Simulation summary

crystal	space group	method	largest principal refractive index at 1550 nm
hexagonal CsCdP (cesium cadmium phosphide)	P6_3/mmc, hexagonal	r2SCAN with the gap of HSE06, with independent particles	3.22